Computed values

Crystal & Functional & Result \\
\hline
Σ13(134) GB in copper with a substitutional sulfur solute at the expanded site & r2SCAN & grain boundary segregation energy per defect -0.69 eV; γ$_{GB}$ 0.62 J/m2; excess volume 0.797 angstrom; specific resistance γ$_R$ 0.6477 fΩ m² \\
(10$\bar{1}$1) grain boundary in ruthenium with carbon occupying interstice 1 and replacing the host atom at the compressed site & PET-MAD (a learned potential) & grain boundary segregation energy per defect -0.224 eV; excess volume 0.962 angstrom \\
Σ5(210) grain boundary in copper with carbon atoms occupying interstices 1 and 2 in a 3-fold supercell & PET-MAD (a learned potential) & grain boundary segregation energy per defect -1.06 eV; γ$_{GB}$ 0.184 J/m2; excess volume 0.620 angstrom \\